First-principles data

## V4CoZn (space group P4/mmm)
LDA (VWN) results
electronic density of states near the Fermi level (within about 0.2 eV): 1.185 states/eV per atom

## ScPd2CuGa2 (space group P-3m1)
r2SCAN results
electronic density of states near the Fermi level (within about 0.2 eV): 0.408 states/eV per atom

## KBaRu2O6 (space group Pmmm), on the lattice of KBaTi2O6
r2SCAN results
electronic density of states near the Fermi level (within about 0.2 eV): 0.282 states/eV per atom
spin polarisation of the electronic states near the Fermi level: 3.59 %
highest spin moment of any atom: 1.430 μB

## In2Al2As3Bi (space group R3m)
PBEsol results
electronic density of states near the Fermi level (within about 0.2 eV): 0.163 states/eV per atom

## Ti2AlN (space group P63/mmc), -0.5% biaxial strain in the (0001) plane
HSE06 results
electronic density of states near the Fermi level (within about 0.2 eV): 0.349 states/eV per atom
strain energy per atom: 0.771 meV/atom
mean biaxial stress (tension positive): -1.881 GPa

## Sc3WRu4 (space group P4/mmm)
r2SCAN results
electronic density of states near the Fermi level (within about 0.2 eV): 0.402 states/eV per atom

## CoNiIr4 (space group P4/mmm)
PBEsol results
electronic density of states near the Fermi level (within about 0.2 eV): 1.205 states/eV per atom
spin polarisation of the electronic states near the Fermi level: -2.93 %
Voigt–Reuss–Hill shear modulus: 189.7 GPa
modulus of elasticity (Hill average): 476.1 GPa
elastic stiffness constant C11: 612.3 GPa
elastic stiffness constant C12: 166.5 GPa

## CaPdBi (space group F-43m)
r2SCAN results
electronic density of states near the Fermi level (within about 0.2 eV): 0.686 states/eV per atom
average electron speed at the Fermi level: 4.951 10⁵ m/s
Voigt–Reuss–Hill shear modulus: 24.36 GPa
modulus of elasticity (Hill average): 64.75 GPa
elastic stiffness constant C11: 107.6 GPa
elastic stiffness constant C12: 40.90 GPa

## Ta2Ni (space group Fmmm)
PBEsol results
electronic density of states near the Fermi level (within about 0.2 eV): 0.848 states/eV per atom
average electron speed at the Fermi level: 4.147 10⁵ m/s

## YbRu2Si2 (space group I4/mmm)
HSE06 results
electronic density of states near the Fermi level (within about 0.2 eV): 0.244 states/eV per atom

## NiAuSn (space group I4/mmm)
HSE06 results
electronic density of states near the Fermi level (within about 0.2 eV): 0.447 states/eV per atom

## PtPdNi2Si2 (space group P4mm), +0.8% uniaxial strain along [001]
PBEsol results
electronic density of states near the Fermi level (within about 0.2 eV): 0.164 states/eV per atom
Drude ħω_p (rms average over x, y and z): 3.564 eV
ω_p (basal plane): 3.741 eV
intraband plasma frequency ω_p (E ∥ c): 3.180 eV
direction-averaged resistivity scaling figure of merit (ρ_0λ): 27.48 10⁻¹⁶ Ω m²
resistivity–mean free path product in the basal plane: 24.67 10⁻¹⁶ Ω m²

## Sn3Ge4C (space group P3m1)
HSE06 results
electronic density of states near the Fermi level (within about 0.2 eV): 0.085 states/eV per atom

## YNi2Si2 (space group I4/mmm), +2% biaxial strain in the (110) plane, other dimensions held
PBEsol results
electronic density of states near the Fermi level (within about 0.2 eV): 0.655 states/eV per atom
strain energy per atom: 11.95 meV/atom
mean biaxial stress (tension positive): 6.185 GPa

## ZrNbC (space group P-62m), on the lattice of ZrWC
WC results
electronic density of states near the Fermi level (within about 0.2 eV): 0.828 states/eV per atom

## Ga2AlAsSb2 (space group I-4m2)
r2SCAN results
electronic density of states near the Fermi level (within about 0.2 eV): 0.348 states/eV per atom

## TiZrSSe3 (space group P3m1)
PBEsol results
electronic density of states near the Fermi level (within about 0.2 eV): 0.462 states/eV per atom

## Sn4SiGe3 (space group Pmm2)
r2SCAN results
electronic density of states near the Fermi level (within about 0.2 eV): 0.066 states/eV per atom

## Y2OsAgC (space group P4/mmm)
rSCAN results
electronic density of states near the Fermi level (within about 0.2 eV): 0.414 states/eV per atom

## Ta2Si (space group I4/mcm), -1.2% biaxial strain in the (110) plane
r2SCAN results
electronic density of states near the Fermi level (within about 0.2 eV): 0.488 states/eV per atom
strain energy per atom: 6.562 meV/atom
mean biaxial stress (tension positive): -5.593 GPa

## Li4In3Ga (space group P4/mmm)
PBEsol results
remark: doubtful
electronic density of states near the Fermi level (within about 0.2 eV): 0.279 states/eV per atom

## VMoSi3Ge (space group Cm), +4.5% biaxial strain in the (100) plane
optB88-vdW results
electronic density of states near the Fermi level (within about 0.2 eV): 0.396 states/eV per atom

## Ni2AuIn2 (space group P3m1)
SG4 results
electronic density of states near the Fermi level (within about 0.2 eV): 0.520 states/eV per atom

## Heusler TiCu2Al, +0.8% biaxial strain in the (001) plane
HSE06 results
electronic density of states near the Fermi level (within about 0.2 eV): 0.332 states/eV per atom
average electron speed at the Fermi level: 6.515 10⁵ m/s
strain energy per atom: 0.396 meV/atom
mean biaxial stress (tension positive): 0.586 GPa